First-principles data

r²SCAN run on yttrium iron fluoride Y11FeF36 [P1, No. 1] (remark: the magnetic order is undecided) finished: largest atom-resolved magnetic moment = 4.01 μB, saturation magnetization = 0.11 T, E(lowest non-FM order) − E(FM) = 0.0 meV per magnetic atom
rev-vdW-DF2 run on magnesium aluminum selenide Mg2Al2Se5 [P-3m1, No. 164] finished: atomic volume = 23 Å³/atom
r²SCAN run on Ag8Zn3CoSc4F28 [P-1], (01-1) surface finished: surface energy γ = 0.5 J m⁻²
r²SCAN run on Rb2LiPO4 [Cmc21, No. 36] finished: D_calc = 3.64 g/cm^3, E_compound − E_competing phases = -21 meV/atom, atomisation energy per atom = 4.68 eV/atom